Simulation summary

C15 TaCo₂, uniaxially strained by +2.4% along [001] | CHGNet 0.3.0 (machine-learned potential) | E(ε) − E(0): 2.350 meV per atom | uniaxial stress (+ tensile, − compressive): 2.506 GPa
SnSi₃ (space group #115), (001) biaxial strain, ε = +3% | PET-OMat-S (machine-learned potential) | E(ε) − E(0): 15.85 meV per atom | average of the two in-plane principal stresses (tension taken as positive): 3.390 GPa
GaAl₃N₄ (space group #215), -3% (001) biaxial strain, out-of-plane dimension fixed | MACE-MPA-0 (machine-learned potential) | E(ε) − E(0): 27.89 meV per atom | average of the two in-plane principal stresses (tension taken as positive): -14.55 GPa
In4GaPSb4 (space group Cm), -2% biaxial strain in the (010) plane | DFT (PBE) | E(ε) − E(0): 7.677 meV per atom | average of the two in-plane principal stresses (tension taken as positive): -1.747 GPa
ZrSSe (space group P3m1), -1.2% uniaxial strain along [11-20] | GFN1-xTB (tight binding) (remark: doubtful: it relaxed to a cell whose proportions differ from the given one's by over 8%) | E(ε) − E(0): 0.736 meV per atom | uniaxial stress (+ tensile, − compressive): -0.859 GPa
SnMoSe₄, nanosheet, in-plane uniaxial ε = +0.8%, ⊥ shortest lattice translation | DFT (LDA) (remark: doubtful) | E(ε) − E(0): 0.270 meV per atom
Sr₂GaSbO₆ (space group #225), (110) biaxial strain, ε = +1% | PET-MAD-S 1.6+D3(BJ) (machine-learned potential) | E(ε) − E(0): 2.624 meV per atom | average of the two in-plane principal stresses (tension taken as positive): 3.411 GPa
SnSi₂C₃ (space group #156), (0001) biaxial strain, ε = -3% | RPBE+D3 | E(ε) − E(0): 31.70 meV per atom | average of the two in-plane principal stresses (tension taken as positive): -13.77 GPa
AuAg3In4 (space group P3m1), +2.4% uniaxial strain along [0001], other dimensions held | CHGNet 0.3.0 (machine-learned potential) | E(ε) − E(0): 2.032 meV per atom | uniaxial stress (+ tensile, − compressive): 1.104 GPa
YScO₃ (space group #194), (0001) biaxial strain, ε = +3% | DFT (LDA) | E(ε) − E(0): 20.64 meV per atom | average of the two in-plane principal stresses (tension taken as positive): 8.103 GPa
Ag2Cu3NiSn2 (space group Amm2), +1% biaxial strain in the (001) plane | CHGNet 0.3.0 (machine-learned potential) | E(ε) − E(0): 0.653 meV per atom | average of the two in-plane principal stresses (tension taken as positive): 0.630 GPa
wurtzite SiC, uniaxially strained by -0.5% along [0001] | non-SCC DFTB (tight binding) | E(ε) − E(0): 0.425 meV per atom | uniaxial stress (+ tensile, − compressive): -2.609 GPa
Ta₃VO₁₀ (space group #38), (001) biaxial strain, ε = -1.6% | PET-OMAD-S (machine-learned potential) | E(ε) − E(0): 4.452 meV per atom | average of the two in-plane principal stresses (tension taken as positive): -2.764 GPa
In₃GaTe₂Se₂ (space group #156), +3% (0001) biaxial strain, out-of-plane dimension fixed | PBE+D3(BJ) | E(ε) − E(0): 12.34 meV per atom | average of the two in-plane principal stresses (tension taken as positive): 2.065 GPa
MgZnO₂ (space group #31), uniaxially strained by -1.6% along [001] | PET-MAD-S 1.6 (machine-learned potential) | E(ε) − E(0): 0.998 meV per atom | uniaxial stress (+ tensile, − compressive): -1.631 GPa
MoSi (space group #198), +2.4% (110) biaxial strain, out-of-plane dimension fixed | SevenNet-0 (machine-learned potential) | E(ε) − E(0): 23.20 meV per atom | average of the two in-plane principal stresses (tension taken as positive): 9.825 GPa
Co2NiSi6 (space group P-3m1), -0.5% biaxial strain in the (0001) plane | GFN1-xTB (tight binding) | E(ε) − E(0): 0.519 meV per atom | average of the two in-plane principal stresses (tension taken as positive): -1.232 GPa
InGaN2 (space group Cm), +2.4% biaxial strain in the (010) plane, other dimensions held | DFT (PBEsol) | E(ε) − E(0): 16.13 meV per atom | average of the two in-plane principal stresses (tension taken as positive): 8.277 GPa
CrMoN₂ (space group #164), +3% (0001) biaxial strain, out-of-plane dimension fixed | PET-MAD-S 1.6 (machine-learned potential) | E(ε) − E(0): 28.13 meV per atom | average of the two in-plane principal stresses (tension taken as positive): 15.60 GPa
CoPt₂Ni₃Si₆ (space group #99), (001) biaxial strain, ε = +0.5% | SevenNet-l3i5 (machine-learned potential) | E(ε) − E(0): 0.313 meV per atom | average of the two in-plane principal stresses (tension taken as positive): 0.802 GPa
SiO2 (space group P6322), -0.75% biaxial strain in the (11-20) plane | DFT (r2SCAN) | E(ε) − E(0): 0.946 meV per atom | average of the two in-plane principal stresses (tension taken as positive): -1.463 GPa
BiSbSe3, sheet, +4.8% biaxial strain in its plane | DFT (PBE) | E(ε) − E(0): 32.47 meV per atom | mean in-plane stress (σxx + σyy)/2 (negative in compression): 3.380 N/m
HfZrO₄ (space group #4), +3.6% (010) biaxial strain, out-of-plane dimension fixed | DFT (PBEsol) | E(ε) − E(0): 36.20 meV per atom | average of the two in-plane principal stresses (tension taken as positive): 13.78 GPa
GeSiO4 (space group Cmmm), +2% uniaxial strain along [001], other dimensions held | rigid-ion Morse (force field) | E(ε) − E(0): 6.047 meV per atom | uniaxial stress (+ tensile, − compressive): 10.60 GPa
Mo₆PtAl (space group #200), (110) biaxial strain, ε = +1.6% | EAM (force field) | E(ε) − E(0): 9.638 meV per atom | average of the two in-plane principal stresses (tension taken as positive): 5.896 GPa
WMoSi₄ (space group #3), uniaxial ε_[100] = +4.5%, ε⊥ = 0 | DFT (PBEsol) | E(ε) − E(0): 32.78 meV per atom | uniaxial stress (+ tensile, − compressive): 16.58 GPa
MgHgZn2S4 (space group P3m1), -1.2% biaxial strain in the (0001) plane | PET-OMat-S (machine-learned potential) | E(ε) − E(0): 2.089 meV per atom | average of the two in-plane principal stresses (tension taken as positive): -1.258 GPa
TiO2 (space group P3221), +1.6% biaxial strain in the (0001) plane, other dimensions held | PW91 | E(ε) − E(0): 5.009 meV per atom | average of the two in-plane principal stresses (tension taken as positive): 2.485 GPa
K2PtH4 (space group I4/mmm), -2.4% uniaxial strain along [100] | DFT (PBEsol) | E(ε) − E(0): 0.776 meV per atom | uniaxial stress (+ tensile, − compressive): -0.493 GPa
GeSi5N8 (space group Pm), +1% biaxial strain in the (001) plane | GFN1-xTB (tight binding) | E(ε) − E(0): 2.311 meV per atom | average of the two in-plane principal stresses (tension taken as positive): 3.161 GPa
GaAlN2 (space group Cm), -2% biaxial strain in the (100) plane | DFT (PBEsol) | E(ε) − E(0): 10.54 meV per atom | average of the two in-plane principal stresses (tension taken as positive): -7.752 GPa
Fe₆SnAs (space group #187), (0001) biaxial strain, ε = -2% | CHGNet 0.3.0 (machine-learned potential) | E(ε) − E(0): 4.507 meV per atom | average of the two in-plane principal stresses (tension taken as positive): -2.896 GPa